Computed values

1. chalcopyrite CuBSe<sub>2</sub> (space group I-42d), Na-on-Cu substitution, on 1 of 8 sublattice sites: DFT (PBEsol) substitution energy -0.3 eV
2. BaGa<sub>4</sub>O<sub>7</sub> (space group Pmn2<sub>1</sub>), Al-on-Ga substitution (site 1 of 2), on 1 of 16 sublattice sites: SevenNet-l3i5 (machine-learned potential) substitution energy -2.9 eV
3. AgAlTe2 (space group I-42d), Ni substituting for Ag, 1 in 8: DFT (PBEsol) substitution energy 0.8 eV
4. MgPtSn (space group P-62m), Ni-on-Pt substitution (next to 3 Mg and 6 Sn), on 1 of 9 sublattice sites: r2SCAN+rVV10 substitution energy 0.9 eV
5. TaWS<sub>2</sub>Se<sub>2</sub> (space group P3m1), Mo-on-W substitution, on 1 of 4 sublattice sites: TPSS (remark: doubtful: it includes the strain energy of another functional's geometry) substitution energy -0.3 eV
6. LaRu<sub>4</sub>B<sub>4</sub> (space group P4<sub>2</sub>/n), Ce-on-La substitution, on 1 of 4 sublattice sites: r2SCAN+SOC (remark: doubtful: it includes the strain energy of another functional's geometry) substitution energy -0.2 eV
7. monoclinic zinc diphosphide, Br-on-Zn substitution (site 1 of 2), on 1 of 16 sublattice sites: r2SCAN meta-GGA substitution energy 3.4 eV
8. Rh3Ga5 (space group P-1), Ge substituting for Ga (site 3 of 5), 1 in 20: r2SCAN+SOC (remark: doubtful: it includes the strain energy of another functional's geometry) substitution energy 0.5 eV
9. rhombohedral LaCuO<sub>3</sub>, Mn-on-Cu substitution, on 1 of 8 sublattice sites: DFT (PBEsol) (remark: doubtful) substitution energy -3.9 eV
10. TaWSi (space group Pnma), Nb-on-Ta substitution, on 1 of 8 sublattice sites: WC (remark: doubtful: it includes the strain energy of another functional's geometry) substitution energy -0.1 eV
11. GST124 (GeSb<sub>2</sub>Te<sub>4</sub>) (space group R3m), Cd-on-Sb substitution (site 1 of 2), on 1 of 8 sublattice sites: SOGGA11 (remark: doubtful: it includes the strain energy of another functional's geometry) substitution energy -0.7 eV
12. Ba<sub>3</sub>Zn<sub>4</sub>Ga<sub>2</sub> (space group C2/m), Al-on-Zn substitution (next to 2 Ga and 1 Zn), on 1 of 12 sublattice sites: HSE06 hybrid DFT substitution energy -0.1 eV
13. FrLiZnPo<sub>2</sub> (space group I-4m2), S-on-Po substitution, on 1 of 10 sublattice sites: r2SCAN meta-GGA substitution energy -0.9 eV
14. Nb<sub>6</sub>WAl (space group Pm-3), Ga-on-Al substitution, on 1 of 4 sublattice sites: DFT-LDA (remark: doubtful: it includes the strain energy of another functional's geometry) substitution energy -0.1 eV
15. PuH3 (space group P63/mmc), La substituting for Pu, 1 in 6: r2SCAN meta-GGA substitution energy -0.2 eV
16. Hg<sub>3</sub>SSe<sub>2</sub> (space group Cm), In-on-Hg substitution (next to 1 S and 3 Se), on 1 of 18 sublattice sites: PET-MAD-S 1.6 (machine-learned potential) substitution energy -1.3 eV
17. ScTaN2 (space group P63/mmc), Sb substituting for Sc, 1 in 8: SevenNet-l3i5 (machine-learned potential) substitution energy 7.2 eV
18. MgAg6Bi (space group P-6m2), Cd substituting for Ag (site 2 of 2), 1 in 18: HSE06 hybrid DFT substitution energy -0.1 eV
19. Zr<sub>3</sub>FeN (space group Cmcm), Ga-on-Fe substitution, on 1 of 6 sublattice sites: MACE-MPA-0 (machine-learned potential) substitution energy -0.7 eV
20. In<sub>5</sub>Al<sub>3</sub>As<sub>4</sub>Sb<sub>4</sub> (space group R3m), Te-on-Sb substitution (site 4 of 4), on 1 of 12 sublattice sites: HSE06 hybrid DFT (remark: doubtful: it includes the strain energy of another functional's geometry) substitution energy 0.4 eV
21. Sc<sub>4</sub>GeAsTe<sub>2</sub> (space group P2/m), Sn-on-As substitution, on 1 of 4 sublattice sites: r2SCAN meta-GGA substitution energy 2.2 eV
22. Cd<sub>6</sub>S<sub>5</sub>Se (space group R3), Zn-on-Cd substitution (site 1 of 4), on 1 of 12 sublattice sites: r2SCAN meta-GGA substitution energy -0.2 eV
23. γ′-tetracobalt nitride, Se-on-N substitution, on 1 of 8 sublattice sites: r2SCAN meta-GGA (remark: doubtful: it includes the strain energy of another functional's geometry) substitution energy 4.1 eV
24. Nb<sub>3</sub>S<sub>4</sub> (space group P6<sub>3</sub>/m), Zr-on-Nb substitution, on 1 of 12 sublattice sites: DFT (PBEsol) substitution energy -1.0 eV
25. Cd<sub>4</sub>Zn<sub>4</sub>S<sub>7</sub>Te (space group Pm), Al-on-Zn substitution (site 1 of 4), on 1 of 8 sublattice sites: DFT (PBEsol) substitution energy 0.5 eV
26. beta1-Cu3Al (space group Fm-3m), W substituting for Cu (next to 4 Al and 4 Cu), 1 in 24: OFR2 (remark: doubtful: it includes the strain energy of another functional's geometry) substitution energy 1.9 eV
27. Ba<sub>6</sub>Ni<sub>5</sub>O<sub>15</sub> (space group R32), As-on-Ni substitution (site 2 of 3), on 1 of 5 sublattice sites: r2SCAN meta-GGA (remark: doubtful) substitution energy -1.8 eV
28. Cu<sub>2</sub>ZnSiS<sub>2</sub>Te<sub>2</sub> (space group Fmm2), As-on-S substitution, on 1 of 8 sublattice sites: r2SCAN meta-GGA substitution energy 1.2 eV
29. Ti<sub>3</sub>VC<sub>2</sub>N<sub>2</sub> (space group P4/mmm), W-on-vanadium substitution, on 1 of 4 sublattice sites: SG4 (remark: doubtful: it includes the strain energy of another functional's geometry) substitution energy 1.0 eV
30. Cu<sub>2</sub>CdGeS<sub>3</sub>Te (space group Cm), P-on-S substitution (site 1 of 2), on 1 of 12 sublattice sites: r2SCAN meta-GGA substitution energy 1.2 eV
31. Mg<sub>2</sub>CuAlSe<sub>4</sub> (space group I-42m), Na-on-Mg substitution, on 1 of 8 sublattice sites: HSE06 hybrid DFT (remark: doubtful: it includes the strain energy of another functional's geometry) substitution energy 2.3 eV
32. Au<sub>3</sub>Ag<sub>2</sub>In<sub>3</sub> (space group C2/m), Pb-on-In substitution (next to 4 Ag and 6 Au), on 1 of 9 sublattice sites: MS-B86bl (remark: doubtful: it includes the strain energy of another functional's geometry) substitution energy 0.6 eV